DFT results

(10-11) AlB2-type titanium diboride surface [P6/mmm], 8.1 Å slab by r2SCAN => work function Φ 4.58 eV; vs experiment: TiB2 (P6/mmm): work function 4.19 eV
(11-20) Sr2AsCl surface [R-3m], 4.5 Å slab by HISS => calculated VBM–CBM gap 1.88 eV
Mn2Co3Al [Cmmm] by PBEsol => lowest Γ-point phonon frequency excluding acoustic modes (imaginary reported as negative) 146.8 cm⁻¹
(10-10) LiTbSe2 surface [R-3m], 3.5 Å slab by PET-OMat-S (machine-learned potential) => surface energy γ 0.63 J/m2